DFT results

r2SCAN+rVV10 gives a shorted capacitor of wurtzite Al0.86B0.14N (0001) between Si-ended CoSi2(111) electrodes (8 cation planes thick, ordered alloy with zigzag chains of the rarer cation, fluorite-type CoSi2 strained to fit the film, abrupt single-domain model) (remark: not checked against measurements; the electrode is strained by up to 7.1%; an electrode reconstructed) a normal component of the zero-field polarization for the geometry of the film's central layers, measured from the centrosymmetric layered hexagonal structure of 139.3 μC/cm², a mid-film electric displacement of 140.0 μC/cm² and an ε_zz at the film center (relative to bulk at the same in-plane lattice) of 0.1 %.

r2SCAN+rVV10 predicts that a polar o-phase (Pca21) Hf0.5Zr0.5O2 (001) layer between two grounded Si-terminated CoSi2 (001) contacts (8 cation planes thick, ordered alloy, fluorite-type CoSi2 strained to fit the film, abrupt single-domain model, polarization counted from cubic fluorite, with 1/2 H added for each outermost cation at its top interface, polarized away from the top interface) (remark: not checked against measurements; the electrode is strained by up to 5.1%) has a zero-field P_z of the mid-film structure (cubic fluorite reference) of 56.0 μC/cm², a mid-film electric displacement of 56.4 μC/cm² and an ε_zz at the film center (relative to bulk at the same in-plane lattice) of -0.1 %.

r2SCAN+rVV10 predicts that a ferroelectric Pca2_1 HfO2(001) film sandwiched between Mo(110) electrodes under short-circuit conditions (8-cation-plane slab, bcc Mo in-plane strained to the film, sharp interfaces, single domain, polarization measured from the cubic fluorite phase, top interface carrying 1/2 fewer O and 1/2 extra N per outermost cation, P toward the top interface) (remark: not checked against measurements) has a zero-field P_z of the mid-film structure (cubic fluorite reference) of 51.8 μC/cm², a mid-film electric displacement of 51.1 μC/cm², an ε_zz at the film center (relative to bulk at the same in-plane lattice) of 0.0 % and a mean out-of-plane polar shift between the cation and anion sublattices in the bulk of 0.29 angstrom.

r2SCAN+rVV10 predicts that a polar tetragonal (P4mm) PbZr0.5Ti0.5O3(001) slab between the (001) faces of two short-circuited rhodium electrodes (thickness 17 cation planes, (Zr,Ti)O2 terminal planes, ordered Zr/Ti alloy, electrode fcc Rh matched to the film lattice, ideal abrupt monodomain model) (remark: not checked against measurements; the electrode is strained by up to 6.0%) has a zero-field out-of-plane polarisation of the structure at the centre of the film of 77.8 μC/cm², a mid-film electric displacement of 76.1 μC/cm² and an ε_zz at the film center (relative to bulk at the same in-plane lattice) of -0.6 %.

r2SCAN+rVV10 predicts that a shorted capacitor of wurtzite Al0.67Sc0.33N (0001) on Mo(110) and under Ti-ended TiN(111) (8 cation planes thick, ordered alloy with zigzag chains of the rarer cation, bcc Mo and rock-salt TiN strained to fit the film, abrupt single-domain model, polarized away from the top interface) (remark: not checked against measurements; the top electrode is strained by up to 5.6%) has a normal component of the zero-field polarization for the geometry of the film's central layers, measured from the centrosymmetric layered hexagonal structure of 111.0 μC/cm², a mid-film electric displacement of 113.2 μC/cm² and an ε_zz at the film center (relative to bulk at the same in-plane lattice) of 0.6 %.

r2SCAN+rVV10 gives a shorted capacitor of polar (Pca21) Hf0.5Zr0.5O2 (001) between W(110) electrodes (8 cation planes thick, ordered alloy, bcc W strained to fit the film, single domain, polarization counted from cubic fluorite, with Ga in place of all the outermost cations and 1/2 O removed for each outermost cation at its top interface, polarized away from the top interface) (remark: not checked against measurements; an interface reacted) a zero-field P_z of the mid-film structure (cubic fluorite reference) of 46.1 μC/cm², a mid-film electric displacement of 43.8 μC/cm² and an ε_zz at the film center (relative to bulk at the same in-plane lattice) of 0.1 %.

r2SCAN+rVV10 gives a polar tetragonal (P4mm) BaTiO3(001) slab between the (001) faces of two short-circuited platinum electrodes (17 cation monolayers, TiO2 terminal planes, fcc Pt electrodes at the film's in-plane lattice, atomically sharp monodomain model, top-interface terminating cations all swapped for Al, P↑ (toward the top interface)) (remark: not checked against measurements; carriers spilled into the film in r2SCAN+rVV10, so barriers and fields reflect a pinned band edge, not the interface) a zero-field out-of-plane polarisation of the structure at the centre of the film of 27.8 μC/cm² and a mid-film electric displacement of 26.9 μC/cm².

r2SCAN+rVV10 predicts that a shorted Mo(110)/w-Al0.67Sc0.33N(0001)/Al(111) stack, listed bottom/film/top (8 cation planes thick, ordered alloy with zigzag chains of the rarer cation, bcc Mo and fcc Al strained to fit the film, abrupt single-domain model, polarized toward the top interface) (remark: not checked against measurements) has a normal component of the zero-field polarization for the geometry of the film's central layers, measured from the centrosymmetric layered hexagonal structure of 107.0 μC/cm², a mid-film electric displacement of 107.2 μC/cm², an ε_zz at the film center (relative to bulk at the same in-plane lattice) of 0.2 % and a mean out-of-plane polar shift between the cation and anion sublattices in the bulk of 0.50 angstrom.